Computed values

K2LiVO4 [No. 19], temperature: 300 by Boltzmann equation in r2SCAN -> mean relative phonon linewidth at 300 K (BTE, r2SCAN) 8.20 %